Calculated properties

formula	symmetry	system	theory	remark	result
ordered TiVGe0.5Si0.5	P4mm	W_{V} defect, sublattice concentration 1/8	MS1	-	DOS within ~0.4 eV of EF 0.538 states/eV per atom
Co2Pd2Ni5	C2/m	-	MACE-MPA-0 (machine-learned potential)	-	polycrystalline shear modulus in the Voigt-Reuss-Hill approximation 89.48 GPa; Young's modulus E in the Hill approximation 232.5 GPa; polycrystalline Poisson's ratio ν (Hill average) 0.299; polycrystalline longitudinal sound velocity 5.716 km/s; transverse elastic wave velocity in the polycrystal 3.059 km/s; elastic Debye temperature θD 443.8 K
ThCrS3	Pnma	-	TM	not the ground state; doubtful: it includes the strain energy of another functional's geometry	heat of formation -1.53 eV/atom
Sr2SnO4 (strontium orthostannate)	Cmce	(110) face, slab thickness = 13.0 Å	HISS	-	ionization energy 6.88 eV
Sr9In3O2	P-3	Ga_{In} defect (site 1 of 2), sublattice concentration 1/9	DFT (r2SCAN)	-	substitutional energy 0.57 eV
ScPd4Ga2Al	R-3m	(10-10) face, slab thickness = 3.8 Å	DFT (r2SCAN)	-	calculated electronic band gap 0.00 eV
Sr2Pd	I4/mcm	-	HSE12s	-	calculated electronic band gap 0.00 eV
YRh2B2C	I4/mmm	(100) face, slab thickness = 7.5 Å	HISS+SOC	doubtful: it includes the strain energy of another functional's geometry	surface formation energy 2.02 J/m2
ordered BiSbS1.5Se1.5	-	Sn_{Sb} defect (6-fold site) in a sheet, sublattice concentration 1/12	DFT (LDA)	doubtful	ionization energy 4.99 eV
ordered Ga0.6Al0.4P0.4Sb0.6	Cm	(010) face, slab thickness = 6.2 Å	DFT (PBEsol)	-	surface formation energy 0.70 J/m2
V5Ru6Zn	Cmmm	(010) face, slab thickness = 18.9 Å	DFT (LDA)	doubtful: it includes the strain energy of another functional's geometry	surface formation energy 3.26 J/m2
ordered In0.75Ga0.25P0.5Sb0.5	Amm2	-	DFT (r2SCAN)	-	bulk elastic modulus 56 GPa
TiWSi	Pnma	(001) face, slab thickness = 8.0 Å	r²SCAN+SOC	-	surface formation energy 2.65 J/m2
In5GaN6	R3	V_{In}^{0} defect (site 1 of 3), 24-site supercell	DFT (r2SCAN)	-	average outward breathing displacement of the defect's nearest neighbours 0.258 Å; greatest distance moved by any host atom 0.347 Å
Ca3Ni7Ge2	R-3m	-	MACE-MPA-0 (machine-learned potential)	-	volume per atom 15.5 A^3/atom
Ba2Ir2SnSi	P4mm	neutral Si vacancy, 24-atom cell	HSE12s	-	DOS within ~0.4 eV of EF 0.544 states/eV per atom
Sc6Ir3RhCu2	Cm	-	SevenNet-0 (machine-learned potential)	-	transverse elastic wave velocity in the polycrystal 1.628 km/s; elastic Debye temperature θD 213.2 K
PtZn2Al	P63/mmc	Sn substituting for Al, 1 in 8	r²SCAN+SOC	-	DOS within ~0.4 eV of EF 0.206 states/eV per atom
La2BiSbTe2	P-4m2	W_{Bi} defect, sublattice concentration 1/4	DFT (r2SCAN)	doubtful: the moment doesn't fit the electron count, so bands are partly filled on this k-mesh	net magnetic moment of the simulation cell (spin only) 4.556 μB; max. atomic spin moment ms 2.884 μB
MgTi4InN2	P-6m2	(11-20) surface, 7.6 Å film	DFT (PBEsol)	-	surface formation energy 2.06 J/m2
RhCo8	I4/mmm	(100) surface, 11.2 Å film	DFT (r2SCAN)	-	DOS within ~0.2 eV of EF 0.759 states/eV per atom; spin polarization near the Fermi level -66.68 %; max. atomic spin moment ms 2.178 μB
VWMoRu	F-43m	neutral Mo-on-W antisite, 32-atom cell	mBEEF	-	DOS within ~0.4 eV of EF 0.945 states/eV per atom
SnGeSe2	P21/c	-	r²SCAN+rVV10	-	lattice parameter along the a axis 7.916 Å; lattice parameter b 4.580 Å; lattice parameter c 11.29 Å
TiTaNb2N4	P4mm	V_{N}^{0} defect (next to 1 Nb, 1 Ta and 4 Ti), 32-atom supercell, elemental reference states	r²SCAN+SOC	-	E_form 2.65 eV
CsGaSe2	C2/c	V_{Ga}^{0} defect, 32-atom supercell, elemental reference states	DFT (PBEsol)	-	E_form 3.55 eV
Bi2S2Se	Immm	-	MN15	-	calculated largest eigenvalue gap in the neighborhood of the Fermi level 2.489 eV; calculated energy gap between occupied and unoccupied states 2.489 eV
Pt3Si	Pnma	(100) surface, 13.8 Å film	hybrid DFT (HSE06)	doubtful: it includes the strain energy of another functional's geometry	surface formation energy 1.81 J/m2
Hf2NbMn8Al	P3m1	Ti_{Hf} defect (next to 3 Al, 12 Mn and 1 Nb), sublattice concentration 1/6	DFT (PBEsol)	-	lattice parameter along the a axis 4.744 Å; lattice parameter c 7.845 Å; average distance from the impurity site to the 16 nearest atoms 2.784 Å; per-atom volume change ΔV/V0 -0.871 %
Pt5B2	P-1	-	DFT (r2SCAN)	-	DOS within ~0.4 eV of EF 0.360 states/eV per atom
ordered Sn0.4Ge0.6	Cm	-	hybrid DFT (HSE06)	-	DOS within ~0.4 eV of EF 0.037 states/eV per atom
TiTa5	P2_1/m	(100) face, slab thickness = 10.7 Å	N12	doubtful: it includes the strain energy of another functional's geometry	surface formation energy 2.98 J/m2
HfSn2Se6	P-31m	-	HSE06+D3	-	calculated electronic band gap 1.00 eV